When Ba3PtAl10O20 (space group C2/m) is calculated with DFT-r2SCAN, the m_e* at 3° from a is 48 m0.
When Ni3GeS4 (space group C2) is calculated with DFT-r2SCAN, the m_e* at 12° from [10−1] is 1.7 m0, the electron effective mass along b is 2.4 m0 and the electron effective mass m_e* at 31° from the (001) normal is 5.1 m0.